With r2SCAN, we obtain for Ta2AlC on AlN(10-10) an interfacial energy of 2.29 J/m2.

With r2SCAN, we obtain for the K–InAs (100) interface an interfacial energy of -0.41 J/m2.